Computed values

| Crystal | System | Functional | Remark | Result |
|---|---|---|---|---|
| amorphous phase of SiO2 | reaction Si-O + CH3OH → Si-OCH3 + H-O of one molecule with one Si-O bond, single typical site, bond length 1.63 Å, target Si coordination: 4 O, leaving O coordination: 2 Si, bond angle at O: 126°, evaluated for the reaction product | r2SCAN+rVV10 | a learned potential made the glass | d(Si–O) between the attacked and leaving atoms 3.24 Å; distance of the molecule's oxygen atom from the attacked silicon atom 1.65 Å; O(molecule)–H(transferred) distance 1.51 Å; distance d(O–H) between the leaving and transferred atoms 0.99 Å |
| organosilicate glass (SiCOH) in porous form (methyl:Si = 2:3, cell formula Si27C18O45H54) | reaction Si-O + HF → Si-F + H-O of one molecule with one Si-O bond, initial state with the molecule beside one typical 1.63 Å bond, which joins the target Si (neighbors: 3 O, 1 C) to the leaving O (neighbors: 2 Si, bond angle 133°) | r2SCAN+rVV10 | the glass is a bond-switching model | d(Si–O) between the attacked and leaving atoms 1.65 Å; distance of the molecule's fluorine atom from the attacked silicon atom 3.44 Å; F(molecule)–H(transferred) distance 0.96 Å; distance d(O–H) between the leaving and transferred atoms 1.58 Å |
| borophosphosilicate glass (BPSG) with 3 B and 2 P atoms per 14 Si atoms (Si28B6P4O75 cell) | reaction Si-O + H2O → Si-OH + H-O of one molecule with one Si-O bond, at one 1.65 Å bond picked for a low product, with the attacked Si bonded to 4 O, and the leaving O to 1 P and 1 Si at an angle of 137° to the bond, in the product | r2SCAN+rVV10 | the glass is a bond-switching model | d(Si–O) between the attacked and leaving atoms 3.64 Å; distance of the molecule's oxygen atom from the attacked silicon atom 1.61 Å; O(molecule)–H(transferred) distance 3.02 Å; distance d(O–H) between the leaving and transferred atoms 1.00 Å |